First-principles data

Ag₃Ba₂Ga₄Sn [No. 115]
functional: r2SCAN
width of hyperbolic range: 0.00 eV
mean interband ε2 from 800 to 2500 nm: 39

Ca3AgGa3Sn2 [P-62m]
functional: r2SCAN
width of hyperbolic range: 0.00 eV
mean interband ε2 from 800 to 2500 nm: 33

PtRh2Te6 [P-31m]
functional: r2SCAN+rVV10
width of hyperbolic range: 0.00 eV
mean interband ε2 from 800 to 2500 nm: 25

HfRh₅Si [No. 123]
functional: r2SCAN
width of hyperbolic range: 0.00 eV
mean interband ε2 from 800 to 2500 nm: 46

maucherite (As₈Ni₁₁)
functional: r2SCAN
width of hyperbolic range: 0.00 eV
mean interband ε2 from 800 to 2500 nm: 50

Ga₂InMg₂ [No. 127]
functional: r2SCAN
width of hyperbolic range: 0.00 eV
mean interband ε2 from 800 to 2500 nm: 71

MgSc₆Sn [No. 123]
functional: r2SCAN
width of hyperbolic range: 0.00 eV
mean interband ε2 from 800 to 2500 nm: 36

Ga₂In₆Mg₃ [No. 139]
functional: r2SCAN
width of hyperbolic range: 0.00 eV
mean interband ε2 from 800 to 2500 nm: 45

ordered Mg₀.₇₅Zn₀.₂₅Ga₃ [No. 123]
functional: r2SCAN
width of hyperbolic range: 0.00 eV
mean interband ε2 from 800 to 2500 nm: 114

Ag₃GaMg₂ [No. 10]
functional: r2SCAN
width of hyperbolic range: 0.00 eV
mean interband ε2 from 800 to 2500 nm: 29

Mg₈NiSn₂ [No. 71]
functional: r2SCAN
width of hyperbolic range: 0.00 eV
mean interband ε2 from 800 to 2500 nm: 31

IrLaMgO₆ [No. 149]
functional: r2SCAN
width of hyperbolic range: 0.00 eV
mean interband ε2 from 800 to 2500 nm: 2.1

AgMg₈Pt₂ [No. 12]
functional: r2SCAN
width of hyperbolic range: 0.00 eV
mean interband ε2 from 800 to 2500 nm: 50

YPdPtIn [P-6m2]
functional: r2SCAN
width of hyperbolic range: 0.00 eV
mean interband ε2 from 800 to 2500 nm: 34

Al₇Ga₄Mg₃ [No. 12]
functional: r2SCAN
width of hyperbolic range: 0.00 eV
mean interband ε2 from 800 to 2500 nm: 80

BaIn₂SnZn [No. 44]
functional: r2SCAN
width of hyperbolic range: 0.00 eV
mean interband ε2 from 800 to 2500 nm: 36

HfPtZr [No. 123]
functional: r2SCAN
width of hyperbolic range: 0.00 eV
mean interband ε2 from 800 to 2500 nm: 32

Ga₄Pt₃RhY₂ [No. 115]
functional: r2SCAN
width of hyperbolic range: 0.00 eV
mean interband ε2 from 800 to 2500 nm: 38

BPt₈Y₂ [No. 38]
functional: r2SCAN
width of hyperbolic range: 0.00 eV
mean interband ε2 from 800 to 2500 nm: 47

LaCuGa [P63/mmc]
functional: r2SCAN
width of hyperbolic range: 0.00 eV
mean interband ε2 from 800 to 2500 nm: 38

Mg2In3Sn4 [C2/m]
functional: r2SCAN
width of hyperbolic range: 0.00 eV
mean interband ε2 from 800 to 2500 nm: 72

As₂CaIr₂ [No. 129]
functional: r2SCAN
width of hyperbolic range: 0.00 eV
mean interband ε2 from 800 to 2500 nm: 29

Sr2Pd4ZnSb3 [P-4m2]
functional: r2SCAN
width of hyperbolic range: 0.00 eV
mean interband ε2 from 800 to 2500 nm: 24

HoPd2Si2 [I4/mmm]
functional: r2SCAN
width of hyperbolic range: 0.00 eV
mean interband ε2 from 800 to 2500 nm: 27

In₃Ir₂ [No. 71]
functional: r2SCAN
width of hyperbolic range: 0.00 eV
mean interband ε2 from 800 to 2500 nm: 32

In₅IrLaPt [No. 44]
functional: r2SCAN
width of hyperbolic range: 0.00 eV
mean interband ε2 from 800 to 2500 nm: 36

BaGaMg₂ [No. 63]
functional: r2SCAN
width of hyperbolic range: 0.00 eV
mean interband ε2 from 800 to 2500 nm: 25

Hf₃Ir₁₂Sc [No. 123]
functional: r2SCAN
width of hyperbolic range: 0.00 eV
mean interband ε2 from 800 to 2500 nm: 40

CuIr₂Rh₉ [No. 123]
functional: r2SCAN
width of hyperbolic range: 0.00 eV
mean interband ε2 from 800 to 2500 nm: 112

Al₂PtRh [No. 123]
functional: r2SCAN
width of hyperbolic range: 0.00 eV
mean interband ε2 from 800 to 2500 nm: 22

As₂AuBi [No. 12]
functional: r2SCAN
width of hyperbolic range: 0.00 eV
mean interband ε2 from 800 to 2500 nm: 30

Ag₂Al₄Sr₃ [No. 12]
functional: r2SCAN
width of hyperbolic range: 0.00 eV
mean interband ε2 from 800 to 2500 nm: 34